Crystal  Space group  System  Functional  Result
monoclinic Pt5Ag3  C2/m  silver-site copper (site 1 of 2), 1 out of 9  DFT-r2SCAN  density of states within about 0.4 eV of the Fermi level 0.856 states/eV per atom
monoclinic ZrS2  P21/m  (100) face, 19.2 Å slab  DFT-HSE06  calculated smallest direct gap 2.009 eV
ZrCo2P2  P-3m1  (11-20) surface, 3.6 Å film  PBEsol+DMFT  calculated band gap 0.00 eV
monoclinic NbTi2Sn2S10  C2/m  freestanding sheet, 2 ML  r2SCAN+D3(BJ)  calculated band gap 0.00 eV